Calculated properties

* Cs2KNaOI2 in Immm: HLE16 (remark: doubtful) hole effective mass (harmonic mean over directions) 4.773 m₀